{"formula": "Au₄VO₄", "sg": "I4̄2m, tetragonal", "case": "+3% uniaxial strain along [001]", "xc": "DFT (PBE)", "density of states within about 0.2 eV of the Fermi level [states/eV per atom]": 0.351}